Calculated properties

Q: What does r2SCAN give for triclinic samarium borate?
A: The bulk over shear modulus is 1.85, the longitudinal sound speed is 5.00 km/s, the transverse sound speed is 2.80 km/s, the mean sound speed is 3.12 km/s, the Debye temperature is 408 K and the minimum lattice thermal conductivity is 1.1 W/(m K).